Relaxed structures from a DFT study of interstitial Ni in GaAl3P4 (P-43m)

They can include metastable forms and reference structures, such as a clean host or a free molecule. Learned potentials proposed many of the starting structures, and made any amorphous part.

A periodic cell (Al18Ga6NiP24, charge +2, atomic moments summing to 1.5 μB), relaxed in r2SCAN with forces of up to 0.29 eV/Å left:
49
Lattice="-5.4726 -5.4726 5.4726 -5.4726 5.4726 5.4726 -5.4726 0 -10.9453" pbc="T T T"
P -6.865 1.325 -6.846
Al -8.226 -2.752 -5.576
Ga -5.404 0.001 -5.56
Al -8.222 2.706 -5.487
P -9.586 -4.115 -4.114
P -6.851 -1.393 -4.118
P -9.597 1.344 -4.137
P -4.118 1.328 -4.107
Al -11.032 -2.772 -2.773
Ni -8.151 -2.821 -2.816
Al -8.21 0.04 -2.765
Al -2.722 -0.023 -2.752
Al -10.952 2.703 -2.771
Al -5.483 2.704 -2.75
P -9.576 -1.416 -1.405
P -4.084 -1.375 -1.376
P -12.318 1.337 -1.402
P -6.834 1.341 -1.378
P -9.572 4.044 -1.394
Al -8.203 -2.765 0.046
Ga -10.973 -0.003 -0.002
Ga -5.466 -0.024 -0.015
Al -8.193 2.704 -0.018
P -12.306 -1.406 1.337
P -9.567 1.336 1.337
P -4.109 1.347 1.343
P -6.848 4.085 1.343
P -6.836 -1.381 1.353
Al -5.475 -2.761 2.704
Al -13.682 -0.09 2.709
Al -8.197 -0.016 2.717
Al -2.751 -0.021 2.701
Al -10.856 2.72 2.726
Al -5.474 2.705 2.706
P -6.831 -4.115 4.084
P -9.559 -1.408 4.054
P -4.123 -1.378 4.063
P -6.839 1.35 4.078
P -12.32 1.361 4.085
P -4.084 4.068 4.065
Ga -5.487 -0.025 5.439
Al -8.192 2.714 5.442
Ga -5.52 5.369 5.372
Al -8.215 -2.771 5.453
Ga -10.863 -0.103 5.489
P -6.862 -1.382 6.805
P -9.578 1.361 6.804
P -6.839 4.085 6.831
Al -8.219 -0.02 8.171

A periodic cell (Al18Ga6NiP24, charge +4, atomic moments summing to 1.5 μB), relaxed in r2SCAN with forces of up to 0.17 eV/Å left:
49
Lattice="-5.4726 -5.4726 5.4726 -5.4726 5.4726 5.4726 -5.4726 0 -10.9453" pbc="T T T"
P -6.819 1.344 -6.866
Al -8.207 -2.649 -5.474
Ga -5.47 -0.001 -5.46
Al -8.208 2.624 -5.47
P -9.558 -4.144 -4.137
P -6.821 -1.36 -4.092
P -9.599 1.341 -4.083
Al -10.906 2.767 -2.764
Al -10.982 -2.704 -2.718
Al -8.182 0.004 -2.737
Al -2.768 0 -2.742
Al -5.418 2.697 -2.683
P -9.531 -1.396 -1.404
P -4.108 -1.356 -1.37
P -6.849 1.39 -1.365
P -15.016 -1.33 -1.326
P -12.334 1.331 -1.337
P -9.594 4.081 -1.328
Al -8.187 -2.739 0.006
Ni -13.681 0.028 0
Ga -10.793 -0.017 0.001
Ga -5.473 -0.008 -0.007
Ga -0.152 -0.023 -0.013
Al -8.188 2.736 0.016
P -9.587 -4.078 1.344
P -12.342 -1.327 1.324
P -6.832 -1.354 1.363
P -1.41 -1.399 1.397
P -9.553 1.387 1.395
P -4.091 1.389 1.36
P -6.839 4.144 1.378
Al -5.479 -2.738 2.714
Al -8.173 -0.001 2.737
Al -2.76 0.003 2.733
Al -10.938 2.733 2.749
Al -5.526 2.695 2.673
Al -13.688 -0.015 2.837
P -6.861 -4.083 4.072
P -4.121 -1.363 4.086
P -9.578 -1.329 4.087
P -12.296 1.376 4.111
P -6.829 1.394 4.121
Al -8.227 -2.735 5.448
Ga -10.943 -0.012 5.468
Ga -5.471 -0.003 5.451
Al -8.228 2.73 5.462
P -6.823 -1.389 6.793
P -9.594 1.374 6.829
Al -8.199 -0.012 8.103

A periodic cell (Al18Ga6NiP24), relaxed in r2SCAN:
49
Lattice="-5.4726 -5.4726 5.4726 -5.4726 5.4726 5.4726 -5.4726 0 -10.9453" pbc="T T T"
P -6.845 1.371 -6.845
Al -8.213 -2.735 -5.467
Ga -5.455 0.017 -5.496
Al -8.209 2.731 -5.468
P -9.589 -4.113 -4.113
P -6.835 -1.358 -4.117
P -9.582 1.364 -4.106
Ni -8.182 -2.757 -2.732
Al -10.944 -2.735 -2.739
Al -5.484 -2.737 -2.735
Al -13.679 0.001 -2.735
Al -8.211 -0.004 -2.74
Al -2.743 0.001 -2.737
Al -10.944 2.732 -2.736
Al -5.479 2.731 -2.736
P -9.587 -1.365 -1.364
P -4.112 -1.368 -1.371
P -12.317 1.371 -1.369
P -6.844 1.364 -1.37
P -9.574 4.103 -1.375
Al -8.207 -2.737 -0.004
Ga -10.963 0.016 0.019
Ga -5.474 0.003 0
Al -8.213 2.732 -0.006
P -9.577 -4.101 1.369
P -12.318 -1.372 1.372
P -6.842 -1.368 1.362
P -9.577 1.373 1.373
P -4.104 1.369 1.372
P -6.853 4.096 1.373
Al -5.475 -2.732 2.735
Al -13.681 0.004 2.734
Al -8.211 -0.002 2.732
Al -2.739 -0.002 2.739
Al -5.477 2.732 2.737
P -6.846 -4.099 4.099
P -9.573 -1.378 4.098
P -4.108 -1.369 4.109
P -12.304 1.352 4.12
P -6.848 1.369 4.102
P -4.098 4.095 4.098
Al -8.207 -2.738 5.477
Ga -10.925 -0.026 5.494
Ga -5.478 0.002 5.47
Al -8.214 2.738 5.468
Ga -5.493 5.45 5.452
P -6.841 -1.367 6.841
P -9.574 1.375 6.845
P -6.847 4.096 6.847

A periodic cell (Al18Ga6NiP24, charge -2), relaxed in r2SCAN:
49
Lattice="-5.4726 -5.4726 5.4726 -5.4726 5.4726 5.4726 -5.4726 0 -10.9453" pbc="T T T"
P -6.837 1.39 -6.874
P -9.581 -1.373 -6.83
Ga -5.438 0.071 -5.512
Al -8.188 2.724 -5.46
Al -8.212 -2.728 -5.419
P -9.606 -4.137 -4.134
P -12.298 -1.373 -4.091
P -6.816 -1.314 -4.134
P -9.58 1.371 -4.106
Al -5.486 2.731 -2.753
Al -10.886 -2.734 -2.733
Ni -8.185 -2.75 -2.732
Al -5.533 -2.734 -2.738
Al -8.206 0 -2.741
Al -2.744 -0.014 -2.736
Al -10.937 2.73 -2.72
P -4.129 -1.371 -1.377
P -9.593 -1.316 -1.352
P -12.346 1.401 -1.36
P -6.846 1.374 -1.366
P -9.565 4.121 -1.386
Al -8.205 -2.729 -0.054
Ga -5.471 -0.009 0.003
Ga -10.976 0.074 0.028
Al -8.238 2.726 -0.012
P -9.552 -4.07 1.359
P -12.321 -1.352 1.374
P -6.847 -1.372 1.361
P -9.589 1.391 1.402
P -4.099 1.36 1.366
P -6.863 4.073 1.385
Al -5.476 -2.73 2.737
Al -8.208 -0.014 2.739
Al -2.745 -0.016 2.735
Al -13.678 0.051 2.731
Al -5.475 2.735 2.735
P -6.844 -4.13 4.093
P -9.555 -1.4 4.099
P -12.286 1.328 4.137
P -6.85 1.361 4.103
P -4.093 4.073 4.09
Ga -5.507 5.393 5.439
Al -8.187 -2.734 5.481
Ga -10.916 -0.08 5.511
Ga -5.483 -0.012 5.47
Al -8.235 2.74 5.464
P -6.871 4.07 6.85
P -9.577 1.345 6.851
Al -8.21 -0.015 8.209

A periodic cell (Al18Ga6NiP24, charge -1, atomic moments summing to 0.3 μB), relaxed in r2SCAN:
49
Lattice="-5.4726 -5.4726 5.4726 -5.4726 5.4726 5.4726 -5.4726 0 -10.9453" pbc="T T T"
P -6.84 1.381 -6.858
P -9.582 -1.369 -6.833
Ga -5.45 0.04 -5.499
Al -8.2 2.728 -5.467
Al -8.213 -2.733 -5.447
P -9.594 -4.124 -4.121
P -12.306 -1.368 -4.099
P -6.828 -1.341 -4.122
P -9.58 1.368 -4.107
Al -10.919 -2.736 -2.738
Ni -8.185 -2.749 -2.733
Al -5.506 -2.737 -2.737
Al -8.21 -0.001 -2.739
Al -2.743 -0.006 -2.734
Al -10.942 2.731 -2.73
Al -5.48 2.731 -2.744
P -4.121 -1.369 -1.373
P -9.591 -1.343 -1.359
P -12.331 1.386 -1.365
P -6.844 1.368 -1.369
P -9.571 4.109 -1.38
Al -8.207 -2.733 -0.028
Ga -10.969 0.042 0.023
Ga -5.471 -0.002 0.001
Al -8.223 2.729 -0.008
P -9.564 -4.086 1.364
P -12.321 -1.365 1.374
P -6.843 -1.368 1.361
P -9.584 1.382 1.385
P -4.099 1.364 1.371
P -6.859 4.085 1.381
Al -5.475 -2.731 2.735
Al -13.68 0.023 2.735
Al -8.21 -0.007 2.733
Al -2.741 -0.009 2.739
Al -5.476 2.735 2.736
P -6.844 -4.114 4.097
P -9.562 -1.388 4.099
P -12.297 1.343 4.125
P -6.85 1.364 4.1
P -4.096 4.085 4.092
Ga -5.495 5.423 5.448
Al -8.199 -2.736 5.479
Ga -10.925 -0.053 5.5
Ga -5.481 -0.003 5.47
Al -8.224 2.74 5.465
P -9.576 1.36 6.846
P -6.859 4.085 6.847
Al -8.209 -0.006 8.208

A periodic cell (Al18Ga6NiP24, charge +1, atomic moments summing to 0.9 μB), relaxed in r2SCAN:
49
Lattice="-5.4726 -5.4726 5.4726 -5.4726 5.4726 5.4726 -5.4726 0 -10.9453" pbc="T T T"
P -6.862 1.326 -6.851
Al -8.202 -2.765 -5.544
Ga -5.425 0.002 -5.528
Al -8.224 2.705 -5.495
P -9.607 -4.12 -4.135
P -6.851 -1.38 -4.138
P -9.59 1.343 -4.131
P -4.1 1.345 -4.118
Al -11.001 -2.765 -2.755
Ni -8.144 -2.841 -2.836
Al -8.208 0.015 -2.757
Al -2.731 -0.024 -2.758
Al -10.951 2.707 -2.769
Al -5.477 2.708 -2.758
P -9.578 -1.406 -1.411
P -4.101 -1.387 -1.393
P -12.306 1.33 -1.402
P -6.831 1.345 -1.385
P -9.575 4.067 -1.401
Al -8.203 -2.755 0.005
Ga -10.958 -0.017 -0.009
Ga -5.467 -0.024 -0.018
Al -8.202 2.711 -0.031
P -12.312 -1.408 1.334
P -6.837 -1.386 1.346
P -9.568 1.342 1.336
P -4.101 1.347 1.343
P -6.847 4.08 1.342
Al -5.477 -2.758 2.713
Al -13.666 -0.06 2.708
Al -8.2 -0.019 2.71
Al -2.748 -0.029 2.708
Al -10.904 2.701 2.718
Al -5.472 2.704 2.707
P -6.841 -4.125 4.077
P -9.569 -1.398 4.063
P -4.113 -1.391 4.078
P -12.312 1.335 4.095
P -6.842 1.347 4.077
P -4.1 4.072 4.071
Al -8.21 -2.765 5.448
Ga -5.481 -0.025 5.444
Al -8.206 2.711 5.44
Ga -5.508 5.401 5.414
Ga -10.878 -0.074 5.496
P -6.854 -1.39 6.811
P -9.569 1.361 6.823
P -6.85 4.074 6.824
Al -8.213 -0.027 8.182

A periodic cell (Al18Ga6NiP24, charge +3, atomic moments summing to 2.1 μB), relaxed in r2SCAN:
49
Lattice="-5.4726 -5.4726 5.4726 -5.4726 5.4726 5.4726 -5.4726 0 -10.9453" pbc="T T T"
P -6.88 1.319 -6.851
Al -8.203 -2.757 -5.594
Ga -5.401 0.04 -5.563
Al -8.235 2.709 -5.504
P -9.562 -4.113 -4.106
P -6.86 -1.42 -4.106
P -9.592 1.345 -4.143
P -4.114 1.325 -4.094
Al -11.054 -2.764 -2.759
Ni -8.185 -2.803 -2.786
Al -8.208 0.063 -2.763
Al -10.946 2.709 -2.781
Al -2.725 -0.034 -2.747
Al -5.474 2.709 -2.745
P -9.547 -1.437 -1.427
P -4.09 -1.386 -1.375
P -12.302 1.325 -1.425
P -6.827 1.345 -1.38
P -9.587 4.046 -1.381
Ga -11.002 0.031 0.029
Ga -5.466 -0.027 -0.017
Al -8.18 2.713 -0.022
Al -8.213 -2.76 0.068
P -12.302 -1.427 1.325
P -6.826 -1.388 1.35
P -9.536 1.322 1.324
P -4.108 1.347 1.339
P -6.845 4.09 1.348
Al -5.472 -2.761 2.711
Al -13.679 -0.121 2.708
Al -8.184 -0.027 2.721
Al -2.76 -0.029 2.696
Al -10.837 2.708 2.705
Al -5.474 2.7 2.706
P -6.845 -4.106 4.077
P -9.57 -1.389 4.058
P -4.12 -1.385 4.073
P -6.836 1.348 4.079
P -12.332 1.36 4.057
P -4.093 4.086 4.067
Ga -5.482 -0.024 5.438
Al -8.19 2.705 5.441
Ga -5.553 5.376 5.363
Al -8.224 -2.767 5.451
Ga -10.855 -0.092 5.521
P -6.856 -1.385 6.796
P -9.573 1.369 6.815
P -6.845 4.085 6.831
Al -8.218 -0.03 8.165

A periodic cell (Al18Ga6NiP24, charge +2, atomic moments summing to 1.5 μB), relaxed in r2SCAN with forces of up to 0.11 eV/Å left:
49
Lattice="-5.4726 -5.4726 5.4726 -5.4726 5.4726 5.4726 -5.4726 0 -10.9453" pbc="T T T"
P -6.85 1.347 -6.85
Al -8.234 -2.744 -5.461
Ga -5.488 -0.007 -5.462
Al -8.144 2.731 -5.465
P -9.588 -4.106 -4.084
P -6.871 -1.369 -4.117
P -9.632 1.385 -4.137
P -4.133 1.376 -4.11
Al -2.782 -0.004 -2.754
Al -10.959 -2.744 -2.725
Al -5.517 -2.742 -2.737
Al -8.195 -0.027 -2.715
Al -10.96 2.709 -2.65
Al -5.482 2.74 -2.738
P -6.874 -4.097 -1.365
P -9.604 -1.358 -1.378
P -4.15 -1.363 -1.384
P -6.873 1.388 -1.38
P -9.597 4.109 -1.365
P -12.356 1.341 -1.344
Al -8.239 -2.733 -0.002
Ga -10.953 -0.014 0.012
Ga -5.522 -0.008 -0.019
Al -8.238 2.734 -0.003
P -4.132 1.348 1.344
P -12.327 -1.359 1.385
P -6.866 -1.363 1.369
P -1.416 -1.368 1.38
P -9.601 1.384 1.373
P -6.883 4.112 1.358
Al -5.521 -2.744 2.729
Al -8.268 -0.025 2.701
Al -5.508 2.731 2.65
Al -13.697 -0.003 2.75
Al -2.813 0.028 2.777
P -6.896 -4.106 4.088
P -9.596 -1.357 4.114
P -4.126 -1.407 4.093
P -6.838 1.387 4.136
P -4.131 4.086 4.105
Ga -5.476 -5.375 5.445
Al -8.247 -2.743 5.463
Ga -5.503 -0.113 5.473
Ga -10.989 -0.005 5.457
Al -8.335 2.71 5.453
Ni -5.541 2.858 5.522
P -6.878 -1.407 6.854
P -9.629 1.342 6.86
Al -8.197 0.013 8.173

A periodic cell (Al18Ga6NiP24, charge +2, atomic moments summing to 1.5 μB), relaxed in r2SCAN with forces of up to 0.18 eV/Å left:
49
Lattice="-5.4726 -5.4726 5.4726 -5.4726 5.4726 5.4726 -5.4726 0 -10.9453" pbc="T T T"
P -6.831 1.35 -6.851
Al -8.199 -2.657 -5.487
Ga -5.473 -0.006 -5.465
Al -8.209 2.659 -5.473
P -9.584 -4.116 -4.105
P -6.829 -1.367 -4.09
P -9.583 1.341 -4.098
Al -10.908 2.747 -2.773
Al -10.975 -2.71 -2.709
Al -5.465 -2.733 -2.727
Al -8.187 0.006 -2.734
Al -2.749 -0.001 -2.744
Al -5.428 2.694 -2.715
P -6.832 -4.092 -1.36
P -9.549 -1.38 -1.385
P -4.102 -1.362 -1.374
P -15.041 -1.35 -1.355
P -12.325 1.351 -1.355
P -6.843 1.38 -1.369
P -9.592 4.08 -1.349
Al -8.194 -2.734 0.009
Ni -13.696 0.021 0.008
Ga -10.82 -0.001 0.015
Ga -5.47 -0.006 -0.008
Ga -0.118 -0.023 -0.028
Al -8.184 2.744 0.01
P -9.574 -4.104 1.349
P -6.841 -1.358 1.365
P -1.397 -1.388 1.392
P -12.33 -1.347 1.354
P -9.55 1.392 1.386
P -4.092 1.367 1.352
P -6.826 4.121 1.379
Al -5.481 -2.732 2.718
Al -8.186 0.007 2.736
Al -2.755 0.005 2.738
Al -5.492 2.691 2.687
Al -13.671 -0.014 2.822
P -6.863 -4.086 4.083
P -9.58 -1.351 4.084
P -4.122 -1.368 4.089
P -6.829 1.383 4.114
Al -8.226 -2.73 5.456
Ga -10.943 -0.006 5.464
Ga -5.476 -0.005 5.459
Al -8.222 2.738 5.458
P -6.837 -1.381 6.822
P -9.591 1.381 6.823
Al -8.217 0.006 8.117

A periodic cell (Al18Ga6NiP24, charge +1, atomic moments summing to 0.8 μB), relaxed in r2SCAN with forces of up to 0.11 eV/Å left:
49
Lattice="-5.4726 -5.4726 5.4726 -5.4726 5.4726 5.4726 -5.4726 0 -10.9453" pbc="T T T"
Al -8.194 -0.018 -8.213
P -9.562 -1.377 -6.853
P -6.84 1.39 -6.861
Al -8.196 -2.729 -5.472
Ga -5.457 -0.002 -5.479
Al -8.188 2.732 -5.44
P -9.559 -4.107 -4.117
P -6.835 -1.357 -4.113
P -12.266 -1.35 -4.098
P -9.583 1.361 -4.108
Al -2.743 0.02 -2.758
Al -10.894 -2.731 -2.734
Al -8.205 -0.001 -2.749
Al -10.936 2.741 -2.741
P -6.836 -4.088 -1.383
P -9.556 -1.359 -1.367
P -4.095 -1.358 -1.396
P -12.302 1.384 -1.365
P -6.851 1.399 -1.396
P -9.57 4.116 -1.391
P -15.032 -1.363 -1.333
Ga -5.522 -0.021 -0.086
Al -8.195 -2.727 -0.008
Ga -10.936 0 -0.011
Al -8.218 2.753 -0.015
P -9.573 1.38 1.348
P -6.85 4.128 1.347
P -9.572 -4.086 1.352
P -12.298 -1.358 1.366
P -6.831 -1.348 1.363
P -4.104 1.343 1.361
Al -10.932 -2.724 2.721
Al -5.464 -2.72 2.72
Al -13.666 0.005 2.728
Al -8.214 0.016 2.712
Al -10.943 2.74 2.715
Al -5.534 2.731 2.687
P -6.837 -4.093 4.081
P -9.572 -1.351 4.089
P -6.86 1.383 4.096
Al -8.215 -2.724 5.422
Ga -10.947 0.012 5.447
Ga -5.436 0.039 5.4
Ga -5.511 -5.433 5.492
Al -8.22 2.758 5.464
P -9.589 1.387 6.815
P -6.834 4.098 6.831
Ni -8.485 -2.442 7.977
Al -8.194 0.078 8.174

A periodic cell (Al18Ga6NiP24, charge +1, atomic moments summing to 0.9 μB), relaxed in r2SCAN with forces of up to 0.12 eV/Å left:
49
Lattice="-5.4726 -5.4726 5.4726 -5.4726 5.4726 5.4726 -5.4726 0 -10.9453" pbc="T T T"
P -6.83 1.364 -6.852
Al -8.208 -2.678 -5.481
Ga -5.472 -0.005 -5.469
Al -8.208 2.686 -5.472
P -9.566 -4.094 -4.106
P -6.836 -1.361 -4.094
P -9.587 1.361 -4.098
P -4.102 1.365 -4.112
Al -10.94 2.753 -2.756
Al -10.952 -2.715 -2.722
Al -5.473 -2.735 -2.733
Al -8.202 0.008 -2.735
Al -2.739 -0.003 -2.74
Al -5.453 2.7 -2.716
P -6.839 -4.097 -1.362
P -9.561 -1.372 -1.376
P -4.104 -1.366 -1.377
P -12.318 1.375 -1.368
P -6.843 1.368 -1.362
P -9.586 4.089 -1.361
Al -8.204 -2.734 0.007
Ni -13.682 -0.028 0.005
Ga -10.886 -0.002 0.004
Ga -5.472 -0.012 -0.003
Ga -0.057 -0.002 -0.018
Al -8.199 2.739 0.005
P -12.309 -1.365 1.375
P -6.843 -1.365 1.369
P -1.379 -1.369 1.368
P -9.565 1.381 1.378
P -4.096 1.366 1.353
P -6.83 4.108 1.375
Al -5.472 -2.733 2.725
Al -8.204 0.001 2.734
Al -2.739 0.008 2.73
Al -5.486 2.695 2.706
Al -13.682 -0.007 2.787
P -6.851 -4.09 4.088
P -9.581 -1.364 4.093
P -4.109 -1.36 4.085
P -6.84 1.37 4.109
Al -8.214 -2.731 5.463
Ga -10.944 -0.004 5.467
Ga -5.471 -0.004 5.462
Al -8.214 2.742 5.46
P -6.834 -1.376 6.83
P -9.581 1.378 6.827
Al -8.209 0.004 8.154
P -9.572 -1.364 9.567

A periodic cell (Al18Ga6NiP24), relaxed in r2SCAN with forces of up to 0.17 eV/Å left:
49
Lattice="-5.4726 -5.4726 5.4726 -5.4726 5.4726 5.4726 -5.4726 0 -10.9453" pbc="T T T"
P -6.82 1.38 -6.867
Al -8.188 -2.714 -5.516
Ga -5.44 0.021 -5.508
Al -8.189 2.745 -5.497
P -9.545 -4.079 -4.136
P -6.826 -1.361 -4.135
P -9.555 1.377 -4.132
Al -10.925 -2.719 -2.758
Al -5.461 -2.722 -2.75
Al -8.201 -0.001 -2.75
Al -2.723 0.013 -2.763
Al -10.923 2.743 -2.764
Ni -8.205 -2.684 -2.587
P -4.088 -1.351 -1.391
P -9.598 -1.337 -1.373
P -12.298 1.379 -1.4
P -6.824 1.377 -1.396
P -9.558 4.113 -1.397
Al -8.196 -2.717 -0.029
Ga -10.953 0.04 0.009
Ga -5.455 0.017 -0.023
Al -8.195 2.743 -0.03
P -9.556 -4.09 1.342
P -12.302 -1.357 1.35
P -6.827 -1.355 1.338
P -4.082 1.385 1.346
P -6.83 4.108 1.348
P -9.559 1.388 1.355
Al -10.93 -2.729 2.711
Al -5.459 -2.719 2.708
Al -13.664 0.015 2.717
Al -8.19 0.012 2.71
Al -2.715 0.014 2.712
Al -5.456 2.745 2.715
P -6.826 -4.089 4.074
P -9.556 -1.362 4.074
P -4.088 -1.353 4.072
P -12.282 1.361 4.088
P -6.826 1.381 4.081
Al -8.188 -2.724 5.447
Ga -5.451 0.014 5.445
Al -8.194 2.75 5.443
Ga -10.907 -0.009 5.473
P -6.819 -1.357 6.812
P -9.554 1.386 6.824
P -6.824 4.111 6.82
Al -8.184 0.008 8.181
P -9.552 -1.359 9.549
Ga -10.936 0.001 10.912

A periodic cell (Al18Ga6NiP24), relaxed in r2SCAN:
49
Lattice="-5.4726 -5.4726 5.4726 -5.4726 5.4726 5.4726 -5.4726 0 -10.9453" pbc="T T T"
P -6.842 1.372 -6.844
Al -8.207 -2.742 -5.478
Ga -10.94 -0.002 -5.473
Ga -5.474 -0.001 -5.478
Al -8.207 2.742 -5.476
P -9.588 -4.103 -4.105
P -6.839 -1.373 -4.11
P -9.574 1.372 -4.108
P -12.316 4.098 -4.098
Al -10.953 -2.732 -2.733
Al -5.472 -2.732 -2.739
Al -8.206 0 -2.747
Al -2.737 0 -2.739
Al -10.933 2.74 -2.744
Al -5.463 2.726 -2.731
P -9.569 -1.374 -1.38
P -4.102 -1.368 -1.369
P -12.302 1.369 -1.379
P -6.844 1.366 -1.371
P -9.574 4.106 -1.375
Al -8.206 -2.74 -0.006
Ni -13.668 -0.014 0.003
Ga -10.918 -0.001 -0.004
Ga -5.472 0 -0.001
Ga -0.024 -0.001 -0.005
Al -8.206 2.741 -0.006
P -9.575 -4.106 1.363
P -12.298 -1.374 1.373
P -6.844 -1.368 1.365
P -9.571 1.377 1.369
P -4.1 1.368 1.367
P -6.84 4.109 1.364
Al -5.473 -2.734 2.732
Al -13.679 0.001 2.728
Al -8.208 0.002 2.733
Al -2.737 0 2.739
Al -5.481 2.728 2.728
P -6.847 -4.095 4.097
P -9.576 -1.364 4.101
P -4.104 -1.375 4.101
P -12.313 1.37 4.093
P -6.841 1.367 4.107
P -4.113 4.102 4.093
Al -8.21 -2.731 5.473
Ga -10.945 0.005 5.469
Al -8.21 2.735 5.474
P -6.84 -1.368 6.841
P -9.577 1.37 6.844
Al -8.209 0 8.206

A periodic cell (Al18Ga6NiP24, charge -1, atomic moments summing to 0.3 μB), relaxed in r2SCAN:
49
Lattice="-5.4726 -5.4726 5.4726 -5.4726 5.4726 5.4726 -5.4726 0 -10.9453" pbc="T T T"
Al -8.177 -0.02 -8.192
P -9.56 -1.398 -6.807
P -6.806 1.334 -6.832
P -9.531 4.073 -6.838
Al -8.177 -2.778 -5.455
Ga -10.911 0.033 -5.457
Ga -5.438 -0.038 -5.458
Al -8.167 2.701 -5.468
Ga -10.915 5.416 -5.455
Ni -11.054 -3.056 -5.31
P -9.485 -4.161 -4.062
P -12.258 -1.386 -4.111
P -6.81 -1.401 -4.091
P -4.063 1.326 -4.096
P -9.522 1.356 -4.075
P -12.29 4.066 -4.077
Al -10.904 -2.786 -2.738
Al -2.727 -0.083 -2.745
Al -13.642 -0.023 -2.726
Al -8.165 -0.04 -2.717
Al -10.919 2.696 -2.722
Al -5.422 2.705 -2.721
P -9.539 -1.407 -1.365
P -12.281 1.332 -1.355
P -6.797 1.332 -1.357
P -4.08 -1.42 -1.349
P -9.548 4.057 -1.345
Al -8.17 -2.763 0.012
Ga -10.904 -0.046 0.006
Ga -5.441 -0.045 0.017
Al -8.169 2.701 0.012
P -12.265 -1.414 1.381
P -6.807 -1.404 1.391
P -9.543 1.33 1.377
P -4.065 1.332 1.379
P -6.798 4.059 1.374
Al -8.181 -0.04 2.744
Al -10.918 2.702 2.744
Al -5.424 2.698 2.747
Al -5.445 -2.778 2.771
Al -13.626 -0.08 2.773
P -6.843 -4.163 4.072
P -9.532 -1.404 4.123
P -12.279 1.326 4.117
P -6.822 1.356 4.1
Al -8.161 -2.786 5.486
Ga -10.906 -0.038 5.486
Al -8.176 2.696 5.5
P -9.546 1.339 6.867

A periodic cell (Al18Ga6NiP24, charge -1, atomic moments summing to 0.2 μB), relaxed in r2SCAN with forces of up to 0.12 eV/Å left:
49
Lattice="-5.4726 -5.4726 5.4726 -5.4726 5.4726 5.4726 -5.4726 0 -10.9453" pbc="T T T"
P -6.855 1.391 -6.86
Al -8.241 -2.714 -5.5
Ga -5.5 -0.001 -5.494
Al -8.234 2.76 -5.513
P -9.609 -4.085 -4.129
P -6.877 -1.348 -4.12
P -9.597 1.399 -4.127
Al -10.986 -2.712 -2.772
Al -5.492 -2.7 -2.76
Al -8.236 0.013 -2.759
Al -2.769 0.056 -2.768
Al -10.983 2.757 -2.759
P -6.874 -4.072 -1.403
P -9.605 -1.35 -1.401
P -4.122 -1.329 -1.4
P -12.336 1.391 -1.382
P -6.875 1.401 -1.401
P -9.603 4.118 -1.39
Al -8.238 -2.699 -0.03
Ga -10.972 0.002 -0.027
Ga -5.506 0.029 -0.04
Ga -0.02 -0.002 -0.025
Al -8.235 2.769 -0.015
P -9.612 -4.071 1.334
P -12.347 -1.349 1.343
P -6.879 -1.328 1.329
P -9.608 1.388 1.341
P -4.144 1.402 1.334
P -6.875 4.145 1.349
P -1.4 -1.345 1.357
Al -10.976 -2.7 2.709
Al -5.502 -2.696 2.679
Al -13.707 0.008 2.718
Al -8.241 0.025 2.711
Al -2.754 0.072 2.693
Al -5.495 2.772 2.704
P -4.074 -1.347 4.038
P -6.852 -4.074 4.097
P -9.62 -1.33 4.073
P -6.885 1.429 4.062
Ni -5.836 -2.273 5.123
Ga -10.99 0.034 5.439
Ga -5.499 0.09 5.423
Al -8.27 -2.691 5.452
Al -8.239 2.77 5.454
P -9.619 1.406 6.802
P -6.894 -1.326 6.863
Al -8.251 0.076 8.183
P -9.583 -1.345 9.534

A periodic cell (Al18Ga6NiP24, charge +2, atomic moments summing to 1.6 μB), relaxed in r2SCAN with forces of up to 0.17 eV/Å left:
49
Lattice="-5.4726 -5.4726 5.4726 -5.4726 5.4726 5.4726 -5.4726 0 -10.9453" pbc="T T T"
P -6.864 1.355 -6.848
Al -8.315 -2.742 -5.479
Ga -5.463 0.059 -5.487
Al -8.216 2.737 -5.486
P -9.601 -4.124 -4.076
P -6.859 -1.398 -4.086
P -9.556 1.353 -4.117
P -4.093 1.354 -4.088
Al -10.957 2.73 -2.83
Al -10.972 -2.74 -2.735
Al -8.237 0.022 -2.698
Al -2.719 -0.005 -2.718
Al -5.469 -2.741 -2.638
P -15.042 -1.358 -1.363
P -9.58 -1.384 -1.378
P -4.088 -1.361 -1.354
P -12.331 1.389 -1.374
P -6.815 1.358 -1.384
P -9.569 4.07 -1.375
P -6.863 -4.119 -1.343
Al -8.216 -2.733 0.017
Ga -10.93 -0.06 0.014
Ga -5.466 -0.007 0.011
Al -8.109 2.732 0.008
Ni -10.971 2.776 0.007
P -12.32 -1.381 1.369
P -6.861 -1.352 1.365
P -1.385 -1.354 1.361
P -9.575 1.398 1.376
P -4.108 1.375 1.359
P -6.823 4.114 1.387
Al -10.925 -2.732 2.737
Al -5.498 -2.732 2.734
Al -13.646 0.014 2.709
Al -2.759 0 2.721
Al -5.454 2.736 2.738
Al -8.148 0.004 2.797
P -6.841 -4.098 4.111
P -9.573 -1.353 4.094
P -4.127 -1.36 4.086
P -6.813 1.395 4.129
Al -8.212 -2.735 5.469
Ga -10.933 -0.009 5.479
Ga -5.479 -0.011 5.477
Al -8.208 2.734 5.478
Ga -5.482 5.468 5.461
P -6.846 -1.366 6.845
P -9.594 1.391 6.836
Al -8.262 -0.021 8.157
